We ran DD-RSH-CAM on a Li substitutional on Y in rhombohedral YOF (R-3m) (remark: this charge state isn't settled) and found that its distance from the Li atom to its nearest neighbour, F (charge +4) is 1.93 Å, its displacement of the Li atom from the lattice site (charge +4) is 1.19 Å, its distance from the Li atom to its nearest neighbour, F (charge +3) is 1.93 Å, its displacement of the Li atom from the lattice site (charge +3) is 1.18 Å, its distance from the Li atom to its nearest neighbour, F (charge +2) is 2.01 Å and its displacement of the Li atom from the lattice site (charge +2) is 0.96 Å.